compound & symmetry & case & method & remark & result \\
\hline
one Au atom on free-standing pristine monolayer h-BN, at 2% biaxial tension & - & - & rev-vdW-DF2 on r2SCAN+rVV10 geometries & the same calculation in r2SCAN+rVV10 missed its lab check & depth of the deepest binding site below the free-atom energy (positive if bound) 0.40 eV; energy of the transition state for crossing the sheet, with the free atom as zero 7.55 eV \\
one V atom on free-standing graphene with a 21.8° tilt boundary of pentagons and heptagons & - & - & HSE06+rVV10 on r2SCAN+rVV10 geometries & the same calculation in r2SCAN+rVV10 missed its lab check & depth of the deepest binding site below the free-atom energy (positive if bound) 1.68 eV; energy of the transition state for crossing the sheet, with the free atom as zero 3.51 eV; most favourable site energy, adatom on the perfect sheet taken as zero -0.92 eV; E$_{TS}$ for penetration vs. adatom on the pristine sheet 4.27 eV \\
one Pt atom on substrate-free graphene with a complex of one C vacancy and 3 N substitutionals on its rim sites & - & - & HSE06+rVV10 on r2SCAN+rVV10 geometries & the same calculation in r2SCAN+rVV10 missed its lab check & depth of the deepest binding site below the free-atom energy (positive if bound) 2.98 eV; energy of the transition state for crossing the sheet, with the free atom as zero -0.70 eV; most favourable site energy, adatom on the perfect sheet taken as zero -1.39 eV; E$_{TS}$ for penetration vs. adatom on the pristine sheet 0.90 eV \\
single Rh atom on unsupported 1H-phase MoS$_2$ monolayer with one substitutional O at an upper-face S site & - & - & HSE06+rVV10 on r2SCAN+rVV10 geometries & the same calculation in r2SCAN+rVV10 missed its lab check & depth of the deepest binding site below the free-atom energy (positive if bound) 2.62 eV; energy of the transition state for crossing the sheet, with the free atom as zero 0.99 eV; most favourable site energy, adatom on the perfect sheet taken as zero 0.02 eV; E$_{TS}$ for penetration vs. adatom on the pristine sheet 3.63 eV \\
molybdenum & Im-3m & substitutional Al-Al pair on Mo sites, 108-site supercell, 2.76 Å apart, on lattice sites 2.73 Å apart, sharing no host neighbours & RPBE on rescaled r2SCAN geometries & the same calculation in r2SCAN missed its lab check on indium's pairs in Cu and Ag & binding energy of the complex (positive if association is favoured) -0.325 eV \\
copper & Fm-3m & substitutional F-F pair on Cu sites, 108-site supercell, pair separation 2.53 Å, lattice-site separation 3.57 Å, 4 common host neighbors & DFT (r2SCAN) & this method missed its lab check on indium's pairs in Cu and Ag & binding energy of the complex (positive if association is favoured) 0.419 eV \\
one Pb atom on free-standing graphene with a six-atom hole (one ring) whose 6 rim atoms each carry one H & - & - & HSE06+rVV10 on r2SCAN+rVV10 geometries & the same calculation in r2SCAN+rVV10 missed its lab check & depth of the deepest binding site below the free-atom energy (positive if bound) 1.09 eV; energy of the transition state for crossing the sheet, with the free atom as zero 1.00 eV; most favourable site energy, adatom on the perfect sheet taken as zero -0.64 eV; E$_{TS}$ for penetration vs. adatom on the pristine sheet 1.46 eV \\
ruthenium & P6$_3$/mmc & interstitial O-O pair, 96-atom host supercell, solutes separated by 3.10 Å, no host atom adjacent to both, 4 ruthenium atoms around each oxygen & DFT (r2SCAN) & not checked against measurements; the interaction reaches far, so further shells and periodic images may matter & binding energy of the complex (positive if association is favoured) 0.449 eV \\
Au on free-standing pristine 1L 1H-WSe$_2$ under +2% biaxial strain (tensile) & - & - & rev-vdW-DF2 on r2SCAN+rVV10 geometries & the same calculation in r2SCAN+rVV10 missed its lab check & depth of the deepest binding site below the free-atom energy (positive if bound) 0.87 eV; energy of the transition state for crossing the sheet, with the free atom as zero 2.33 eV \\
iridium & Fm-3m & Ti_Ir–O_Ir pair (with O off-center), 108 atoms in the defect-free supercell & DFT (r2SCAN) & this method missed its lab check on indium's pairs in Cu and Ag; may include binding to the vacancy beside O; the interaction reaches far, so further shells and periodic images may matter & E$_{bind}$ for the most energetically favourable geometry found (positive if bound) 0.824 eV \\
one Pd atom on free-standing monolayer h-BN with a single B vacancy, at 2% biaxial tension & - & - & rev-vdW-DF2 on r2SCAN+rVV10 geometries & the same calculation in r2SCAN+rVV10 missed its lab check & depth of the deepest binding site below the free-atom energy (positive if bound) 5.87 eV; energy of the transition state for crossing the sheet, with the free atom as zero -4.54 eV; most favourable site energy, adatom on the perfect sheet taken as zero -4.67 eV; E$_{TS}$ for penetration vs. adatom on the pristine sheet -3.34 eV \\
one Fe atom on free-standing monolayer 1H-WSe2 with one Se vacancy in the upper face & - & - & r2SCAN+rVV10 & this method missed its lab check & depth of the deepest binding site below the free-atom energy (positive if bound) 3.73 eV; energy of the transition state for crossing the sheet, with the free atom as zero -0.66 eV; E$_f$ at the lowest-energy site (μ_Fe = bulk Fe) 1.16 eV; E$_f$ of the penetration transition state (μ_Fe = bulk Fe) 4.22 eV; most favourable site energy, adatom on the perfect sheet taken as zero -2.44 eV; E$_{TS}$ for penetration vs. adatom on the pristine sheet 0.63 eV \\